Computed values

[r2SCAN+rVV10 on rescaled r2SCAN geometries] cubic Mo3Si in Pm-3n, P in an interstitial position (P_i), in equilibrium with P2 at 1 bar, compound phases excluded (remark: not checked against measurements): base-10 logarithm of the solid solubility of phosphorus at 100 °C in atoms per matrix atom = -63.7, base-10 logarithm of the solid solubility of phosphorus at 400 °C in atoms per matrix atom = -37.1, base-10 logarithm of the solid solubility of phosphorus at 800 °C in atoms per matrix atom = -24.7
[r²SCAN] WC in P-6m2, interstitial P, P takes a site of C and pushes that atom out, under 1 bar each of PH3 and H2, if no compound forms (remark: not checked against measurements; the small cell strains the interstitial, raising its energy): base-10 logarithm of the solid solubility of phosphorus at 100 °C in atoms per matrix atom = -79.9, base-10 logarithm of the solid solubility of phosphorus at 400 °C in atoms per matrix atom = -44.0, base-10 logarithm of the solid solubility of phosphorus at 800 °C in atoms per matrix atom = -27.2
[RPBE on rescaled r2SCAN geometries] tetragonal RuO2 in P42/mnm, P in an interstitial position (P_i), in equilibrium with P2 at 1 bar, compound phases excluded (remark: not checked against measurements; run without spin, though r2SCAN would give the crystal moments; beyond the dilute limit, so only a formal value): base-10 logarithm of the solid solubility of phosphorus at 100 °C in atoms per matrix atom = 0.3